DFT results

C₂H₅ adlayer on the Al-terminated Ni₂Al₃(101̄1) surface, in-plane cell area 1.21 nm²; r2SCAN+rVV10//rev-vdW-DF2 (remark: not checked against measurements); adlayer formation energy per adsorbate at 0.8/nm², with gaseous CH₄ and H₂ as reference states: 0.55 eV; adlayer formation energy per adsorbate at 2.5/nm², with gaseous CH₄ and H₂ as reference states: 0.62 eV; adlayer formation energy per adsorbate at 3.3/nm², with gaseous CH₄ and H₂ as reference states: 0.63 eV; adlayer formation energy per adsorbate at 4.1/nm², with gaseous CH₄ and H₂ as reference states: 0.65 eV; adlayer formation energy per adsorbate at 5.0/nm², with gaseous CH₄ and H₂ as reference states: 0.75 eV; adlayer formation energy per adsorbate at 5.8/nm², with gaseous CH₄ and H₂ as reference states: 0.86 eV
layered hexagonal (held flat) AlN with Mg on 25% of the cation sites and Hf on 25% of the cation sites, with the dopants filling adjacent basal planes in turn, stress-free, Al24Mg12Hf12N48 cell; DFT (r2SCAN) (remark: not checked against measurements); a-axis length: 3.541 Å; cell length c: 4.251 Å